Computed values

Calculations on CuGaCl4 [P-42c] with an independent-particle absorption spectrum (r2SCAN+rVV10, shifted to HSE06's gap) yield a Δn(589 nm) of 0.028, an index of refraction at 589 nm of 1.84 and a calculated blueshift of the optical absorption onset from the electronic band gap of 0.09 eV. Calculations on monoclinic Br5Ca4Sb [C2/m, monoclinic] with an independent-particle absorption spectrum (r2SCAN+rVV10, shifted to HSE06's gap) yield a Δn(589 nm) of 0.403, an index of refraction at 589 nm of 2.26 and a calculated blueshift of the optical absorption onset from the electronic band gap of 0.05 eV.